AuSnBi (F$\bar{4}$3m) by r2SCAN+SOC → average electron speed at the Fermi level 6.464 10⁵ m/s
L12 Pt$_{3}$Ag (Pm$\bar{3}$m) by LDA (remark: doubtful) → average electron speed at the Fermi level 3.935 10⁵ m/s
Heusler InAg2Dy by PBEsol+D3(BJ)+U → average electron speed at the Fermi level 1.408 10⁵ m/s
YScAgCu (F$\bar{4}$3m) by r2SCAN (remark: doubtful) → average electron speed at the Fermi level 4.518 10⁵ m/s
Ir$_{3}$Rh (Pm$\bar{3}$m) by r2SCAN+SOC (remark: doubtful) → average electron speed at the Fermi level 5.500 10⁵ m/s
YScRuAg (P4mm) by HSE12s+SOC (remark: doubtful) → average electron speed at the Fermi level 6.125 10⁵ m/s
ScVFe$_{2}$ (P4/mmm) by WC (remark: doubtful) → average electron speed at the Fermi level 1.859 10⁵ m/s
TiNbMnRu (P4mm) by HSE06 (remark: doubtful) → average electron speed at the Fermi level 5.503 10⁵ m/s